Computed values

## VFe₉Co₂Si₄ (Cmmm, #65)
DFT (r2SCAN) results
shear modulus μ: 86 GPa
elastic modulus: 223 GPa

## Ti₂V₈O₁₅ (C2/c, #15)
DFT (r2SCAN) results
largest local moment: 1.56 μB
Js: 0.00 T
magnetic energy difference ΔE = E_other − EFM (lowest-energy other order): -58 meV per magnetic atom

## CaGa₂Si₂As₂ (R-3m, #166)
r2SCAN+rVV10 results
incompressibility: 73 GPa

## ScZr₄Os₅ (P4/m, #83)
Ziman's formula (on r2SCAN's electron-phonon coupling, with PBEsol's spin-orbit correction) results
(1/ρ)(dρ/dT) of the phonon-limited resistivity at 300 K in r2SCAN with any SOC correction: 0.366 % per K

## ammonium hexafluorosilicate (I4/m, #87)
hybrid DFT (HSE06) results
computed bandgap energy: 9.16 eV

## Bi2HfO4S (Pc)
G0W0 from r2SCAN results
onset energy of fast electron-initiated impact ionization (G0W0): 8.4 eV
computed Eg (G0W0, as used in the ionization rates): 1.98 eV
onset of fast hole impact ionization (II) in one-shot GW: 5.6 eV
hot-electron lifetime 15 eV above the conduction band edge (G0W0): 0.81 fs

## Hf₂TiNb₃O₉N₃ (P2₁, #4)
hybrid DFT (HSE06) results
atomic volume: 10.8 Å³ per atom

## Ni₂Be₂P (P-3m1, #164)
DFT (r2SCAN) results
crystallographic density Dx: 5.22 g cm⁻³
decomposition energy (negative if stable): 193 meV per atom
atomisation energy per atom: 4.32 eV per atom
density of states at the Fermi level: 0.26 per eV per atom

## LiAgGa₂S₄ (Pmn2₁, #31)
DFT (r2SCAN) results
incompressibility: 56 GPa

## Cs₂In₂O₃ (Pnc2, #30)
r2SCAN+rVV10 results
incompressibility: 50 GPa

## Sc5CS4 (I4/m)
DFT (r2SCAN) results
total magnetic moment per atom: 0.00 Bohr magnetons per atom

## CrPd₂ (Immm, #71)
DFT (r2SCAN) results
crystallographic density Dx: 9.98 g cm⁻³
decomposition energy (negative if stable): -3 meV per atom
atomisation energy per atom: 4.06 eV per atom
density of states at the Fermi level: 0.80 per eV per atom